Computed values

r²SCAN run on PbSnCa₂AsP in P4mm, (001)-plane biaxial strain: +1% finished: a-axis length = 4.297 Å, c lattice constant = 9.014 Å, ρ = 5.108 g/cc, avg. NN distance rNN = 2.676 Å, shortest As–neighbor distance in the first coordination shell = 2.643 Å, distance from arsenic to the furthest atom in its first coordination sphere = 3.041 Å